First-principles data

crystal & space group & case & functional & remark & result \\
\hline
gas-phase reaction SiH2(CH3)2 → SiH2CH3 + CH3 & - & - & a collision-limit estimate on CCSD(T)//PBE0-D3(BJ) with Lindemann falloff & not checked against measurements & log10 of an upper bound on the rate constant in s⁻¹ (300 °C, in 100 Pa of N2) -15.3 \\
conversion of adsorbed NH$_2$ and adsorbed oxygen into adsorbed NH and adsorbed OH on Co/Si-terminated CoSi(100) & - & - & RPBE//rev-vdW-DF2 & - & activation barrier from the separately adsorbed reactants 1.13 eV \\
(100)-oriented Si$_{0.5}$Ge$_{0.5}$ in the 2×1 dimer reconstruction with one chemisorbed H at every dimer atom & - & Al atom (in C5H13AlO; bonded to O and 2 C, and to Ge of the surface) of reacted AlMe2(OiPr) (inserted into a surface Ge-Si bond), coverage 0.82 per nm² & PBEsol ΔSCF on r2SCAN+rVV10 geometries & not checked against measurements; one random arrangement of the alloy; other products may be lower & core-level Al 2p3/2 binding-energy shift (relative to Al bonded to O and 2 C in gaseous AlMe2(OiPr)) -1.93 eV \\
hydroxylated low-cristobalite SiO$_2$(101) with 4.9 non-geminal silanols per nm² & - & etch step (*CH2)2(*O)SiF + HF(g) + H2O(g) → (*CH2)(*O)SiF2 + *CH3 + H2O(g) (HF breaking the Si-C back bond, with H2O as the proton's relay; CH2 in place of two of the site's O neighbours), 1.63 nm² cell & r2SCAN+rVV10 & - & Si-F distance at the transition state (a bond that the reaction forms) 1.68 Å; O-H distance at the transition state (a bond that the reaction forms) 0.97 Å; C-H distance at the transition state (a bond that the reaction forms) 1.34 Å; F-H distance at the transition state (a bond that the reaction breaks) 2.25 Å; O-H distance at the transition state (a bond that the reaction breaks) 1.31 Å; Si-C distance at the transition state (a bond that the reaction breaks) 2.05 Å \\
amorphous HfO$_2$ with 6.7 OH per 100 Å² of surface & - & reaction O-H* + HfCp(OMe)3 → O-Hf(OMe)3* + CpH (HfCp(OMe)3 = (cyclopentadienyl)trimethoxohafnium) at a full inhibitor layer of bis(dimethylamino)dimethylsilane (bound by SiMe2(NMe2)2 + H* → SiC4H12N* + C2H7N; 1.7 per nm²), 1.19 nm² cell, gas at 10 Pa & transition-state theory on rev-vdW-DF2//r2SCAN+rVV10 & not checked against measurements; one patch of a glass that a learned potential made; with estimated vibrations & log10 of the rate constant of the reaction from the adsorbed state in s⁻¹ (250 °C) -4.6 \\
interstitial H near the interfaces of HfO$_2$ on an interfacial SiO$_2$ layer on Si(001) & - & 0.2 Å into the amorphous SiO2 from interface 1, the upper (001) face of Si against SiO2, bonded to 2 Si at charge +1, bonded to 1 Si at charge -1 & HSE06 & one site in one model; a metastable level; this method missed its lab check; includes rebonding & vertical level above valence band of Si (charge 0 to -1) 1.27 eV; relaxation energy after the vertical transition (charge 0 to -1) 0.61 eV; vertical level above valence band of Si (charge -1 to 0) 0.44 eV; relaxation energy after the vertical transition (charge -1 to 0) 0.23 eV; mass-weighted displacement ΔQ between the charge states (0/-1) 8.2 amu^½ Å \\
bare TiC(100) surface & - & reaction SiMe3(NMe2) → SiMe3* + NMe2* (SiMe3(NMe2) = (dimethylamino)trimethylsilane), 1.21 nm² cell, gas at 10 Pa & transition-state theory on r2SCAN+rVV10 & this method missed its lab check on sticking probabilities; the product can fall back, so it assumes a further step that takes 1 s & log10 of the net rate per site in s⁻¹, ignoring competing reactions (150 °C) -9.1; log10 of the net rate per site in s⁻¹, ignoring competing reactions (250 °C) -8.2; log10 of the net rate per site in s⁻¹, ignoring competing reactions (350 °C) -7.9; log10 of the net rate per site in s⁻¹, ignoring competing reactions (450 °C) -8.9 \\
GaRhLi$_2$ & F-43m, cubic & r2SCAN structure & r2SCAN & - & mean Fermi velocity 8.71 ×10⁵ m/s \\